* amorphous In-Ga-Zn oxide (In:Ga:Zn = 1:3:2), H atom (neighbours Ga at 1.72 Å (which has 3 O), In at 1.83 Å (4 O); nearest O at 2.65 and 2.75 Å) at an O vacancy holding one H (charge -1; as H on metal; the missing O was bonded to 2 In, 1 Ga and 1 Zn; nearest metals Ga at 1.8 Å, In at 1.9 Å, Zn at 2.6 Å, In at 3.0 Å and Ga at 3.6 Å): LAK on r2SCAN geometries (remark: such values missed their lab check, which had only other elements; a learned potential made the glass; it may ionize in a larger cell; metals trap two of the electrons, and in HSE06 such forms are almost never as stable as charge +1) electric quadrupole coupling constant C_Q of the ²H nucleus 0.067 MHz, electric field gradient asymmetry parameter 0.35
* clean Cu(111), reaction BuSH → SH* + C4H9* (BuSH = butanethiol), lateral cell area 0.88 nm², under 10 Pa of gas: transition-state theory on r2SCAN+rVV10 (remark: this method missed its lab check on sticking probabilities; with estimated vibrations) base-10 logarithm of the Arrhenius A factor for reaction from the adsorbed precursor state in s⁻¹ at 250 °C 13.1, log10 of the rate constant from the adsorbed state in s⁻¹ at 250 °C 4.2
* gas-phase ion-pair formation e⁻ + GaMeF2 → GaMeF⁺ + F⁻ + e⁻: CCSD(T)//ωB97X-D3(BJ) (remark: not checked against measurements) 0 K thermochemical threshold energy 9.55 eV
* gas-phase dissociative electron attachment e⁻ + Ti(NHMe)4 → Ti(NHMe)3 + NHMe⁻: ωB97M-V//ωB97X-D3(BJ) (remark: not checked against measurements) 0 K thermochemical threshold energy 2.97 eV
* Al3Zr [#139], interstitial Zr (Zr(i)), D0_23 structure: r2SCAN + defect scattering theory (remark: not checked against measurements; another form may be the real one) direction-averaged residual resistivity per atomic percent in the dilute limit 17.8 μΩ cm per at.%, specific residual resistivity along the a axis (dilute limit) 11.6 μΩ cm per at.%, out-of-plane (c-axis) residual resistivity per at.%, dilute limit 30.1 μΩ cm per at.%
* amorphous SiO2 with 4.1 OH per nm², reaction Mo(CO)6 → Mo(CO)5* + CO at a full inhibitor layer of 2,2,6,6-tetramethyl-3,5-heptanedione (enol) (bound by Hthd + OH* → C11H19O2* + H2O; 1.4 per nm²), 1.45 nm² cell: rev-vdW-DF2//r2SCAN+rVV10 (remark: not checked against measurements; one patch of a glass that a learned potential made; the reference layer relaxed to a lower form; the slab has a lower form) ΔE_r for forming the adsorbed products from the non-interacting reactants 0.99 eV
* CH2OH* → HCHO* + H* on the Mo/N-terminated β-Mo2N(001) surface: rev-vdW-DF2 oxygen-hydrogen distance in the activated complex (bond being broken) 1.34 Å, transition-state imaginary-mode wavenumber with immobile slab atoms, sign dropped 1368 cm^-1, q_ads(TS), net Bader charge -0.76 e, ΔE_ZPE‡ for the forward reaction -0.20 eV
* amorphous phase of InGaZnO4 (270 K/ps quench), Zn atom (bonded to 4 O; 3.62 Å from the defect) at an O vacancy (charge +2; the missing O was bonded to 2 In and 1 Zn; nearest metals Zn at 2.0 Å, In at 2.0 Å, In at 2.6 Å, Ga at 3.1 Å and Ga at 3.2 Å): DFT-r2SCAN (remark: such values missed their lab check; a learned potential made the glass) ⁶⁷Zn quadrupole coupling constant (C_Q) 26.3 MHz, electric field gradient asymmetry parameter 0.23
* interstitial N at the metastable form of the coincidence interface of Si-terminated NiSi2(111) with O-terminated α-quartz SiO2(0001), 1 solute per 0.88 nm², 7:4 surface unit cell match, twist angle 19.1°, SiO2 strain 2.4% and 2.4%: RPBE (remark: the same calculation in r2SCAN missed its lab check; an idealized interface, with no sites tried inside the SiO2; the partner has distorted; the clean interface may be only metastable; the fracture surfaces are metastable; the conductor would break within itself first; the bare oxygen-rich face may have a lower form) ΔW_sep per solute atom (Rice-Wang), solute on the NiSi2 fracture surface, negative for embrittlement -0.32 eV
* the sublimation 1/2 Sn2F4(s) → SnF2(g), molecules joined by long bonds, space group C2/c, 4 formula units per primitive cell: r2SCAN-D4//rev-vdW-DF2 (remark: the same calculation in rev-vdW-DF2 missed its lab check on differences between like compounds) sublimation energy at 0 K without ZPE 176.3 kJ/mol, molar enthalpy of sublimation at T = 298 K 172.4 kJ/mol
* Cl-precovered Mo(110) (5.3 Cl per nm²) with adsorbed SiH4, surface cell area 1.12 nm²: RPBE//rev-vdW-DF2 (remark: the same calculation in rev-vdW-DF2 missed its lab check on clean surfaces; the layer rearranges into a higher form than its reference, and a lower one may exist; it may split as it lands) surface binding energy of the adsorbate, E_b (negative if bound) -0.83 eV
* clean, 2×1-reconstructed (001) face of silicon, gain peak (mostly the Si-H stretch of SiH bonded to Ge and two Si) in the infrared difference spectrum (after less before, reacting groups only, field normal to the surface, 20 cm-1 line width) of the step SiH2Cl2(g) → SiHCl2* + H* (at the two atoms of one dimer (bare Si and bare Ge)), cell area 2.4 nm²: r2SCAN+rVV10 (remark: not checked against measurements; this method's intensities are noisy on Si and Ge, and weak ones by twofold or more; the product may have lower forms) infrared intensity per cell of a single line as high as the gain peak 10 km/mol